[RPBE on r2SCAN geometries] Ta₂C (ditantalum carbide) in P3̄m1, no. 164, Zn dissolved, element-rich limits at μi = μi(pure element) or where a vacancy formation energy reaches zero, other compounds neglected (remark: the same calculation in r2SCAN missed its lab check): activation energy for Ta-vacancy-mediated diffusion at equilibrium under Ta-rich conditions, referenced to the most stable site = 7.85 eV, C-rich equilibrium activation enthalpy of diffusion via V_Ta, with its most stable site as the zero of energy = 6.86 eV
[optB86b-vdW on r2SCAN geometries] TaC (tantalum(IV) carbide) in Fm3̄m, no. 225, Bi dissolved, element-rich limits at μi = μi(pure element) or where a vacancy formation energy reaches zero, other compounds neglected (remark: the same calculation in r2SCAN missed its lab check; this route is in doubt): activation energy for Ta-vacancy-mediated diffusion at equilibrium under Ta-rich conditions, referenced to the most stable site = 7.96 eV, C-rich equilibrium activation enthalpy of diffusion via V_Ta, with its most stable site as the zero of energy = 7.36 eV
[r2SCAN] TaSi₂ (tantalum disilicide) in P6₂22, no. 180, Ir dissolved, element-rich limits at μi = μi(pure element) or where a vacancy formation energy reaches zero, other compounds neglected (remark: this method missed its lab check; this route is in doubt): activation energy for Ta-vacancy-mediated diffusion at equilibrium under Ta-rich conditions, referenced to the most stable site = 10.11 eV, Si-rich equilibrium activation enthalpy of diffusion via V_Ta, with its most stable site as the zero of energy = 7.59 eV